| Crystal | Symmetry | Method | Calculated energy gap [eV] |
|---|---|---|---|
| La4Se5Y | I4/m | HSE06 | 0.0 |